Calculated properties

## triclinic Sc<sub>3</sub>In<sub>7</sub> (space group P-1), Nb on the Sc site (NbSc) (next to 10 In and 2 Sc), 1 out of 9
PET-MAD-S 1.6 (machine-learned potential) results
substitution energy E<sub>sub</sub>: 1.37 eV

## orthorhombic Au<sub>5</sub>Sb<sub>3</sub> (space group Pmm2), P on the Sb site (PSb) (site 1 of 3), 1 out of 12
DFT-HSE06 results
substitution energy E<sub>sub</sub>: 0.05 eV

## cubic CaSiO3 perovskite (space group Pm-3m), Re substituting for Si, 1 in 8
DFT-HSE06 results
substitution energy E<sub>sub</sub>: 5.27 eV

## L12 TiPd<sub>3</sub>, Si on the Pd site (SiPd), 1 out of 24
DFT-HSE06 results
substitution energy E<sub>sub</sub>: 1.97 eV

## VIr3 (space group Pm-3m), Pt substituting for V, 1 in 8
DFT-r2SCAN results
substitution energy E<sub>sub</sub>: 2.70 eV

## orthorhombic SrLaTi<sub>2</sub>O<sub>6</sub> (space group Pmn2<sub>1</sub>), C on the O site (CO) (site 3 of 4), 1 out of 24
DFT-r2SCAN results
substitution energy E<sub>sub</sub>: 5.78 eV

## tetragonal LaCo<sub>2</sub>SiP (space group I4mm), C on the P site (CP), 1 out of 5
DFT-PBEsol results
substitution energy E<sub>sub</sub>: 2.91 eV

## L12 PdCu<sub>3</sub> (space group Pm-3m), Ta on the Cu site (TaCu), 1 out of 24
r²SCAN+D3(BJ)-ATM results
substitution energy E<sub>sub</sub>: -0.25 eV

## ScRuAl5 (space group P4/mmm), Co substituting for Ru, 1 in 4
DFT (LDA) results
remark: doubtful: it includes the strain energy of another functional's geometry
substitution energy E<sub>sub</sub>: -0.08 eV

## rhombohedral ordered Hf<sub>0.75</sub>Ti<sub>0.25</sub>Al<sub>2</sub> (space group R3m), Zr on the Ti site (ZrTi), 1 out of 4
DFT-PBEsol results
substitution energy E<sub>sub</sub>: -0.66 eV

## cubic Fe<sub>2</sub>Rh<sub>6</sub>B (space group Fm-3m), Ga on the B site (GaB), 1 out of 4
DFT-PBEsol results
substitution energy E<sub>sub</sub>: 4.81 eV

## monoclinic MgCd<sub>3</sub>Hg<sub>2</sub>S<sub>6</sub> (space group Cm), Al on the Hg site (AlHg) (site 1 of 2), 1 out of 6
DFT-r2SCAN results
substitution energy E<sub>sub</sub>: -1.59 eV